- Ba2Se3 (space group P-1), (001) surface, 13.0 Å film: LDA CBM depth below vacuum 2.81 eV
- GaAlNAs (space group P222_1), (110) slab, slab thickness = 3.6 Å: TM CBM depth below vacuum 3.24 eV
- CuGa2AsSe2 (space group Cmc21), (010) surface, 10.3 Å film: HSE CBM depth below vacuum 3.77 eV
- ZnBr2, neutral zinc antisite on the bromine site in a sheet, simulation box of 36 atoms: HISS (remark: doubtful) CBM depth below vacuum 4.18 eV
- SnI2 (space group C2/m), nanosheet, 1-layer: MGGAC CBM depth below vacuum 3.49 eV
- InP (space group P4_2/mnm), (001) slab, slab thickness = 18.7 Å: WC CBM depth below vacuum 4.39 eV; vs measured: InP (F-43m): electron affinity 4.48 eV
- K2UO4 (space group I4/mmm), (001) slab, slab thickness = 19.8 Å: r2SCAN+SOC CBM depth below vacuum 1.95 eV
- ZrSnSe4 (space group Imm2), nanosheet, 1-layer: r²SCAN (remark: doubtful) CBM depth below vacuum 4.61 eV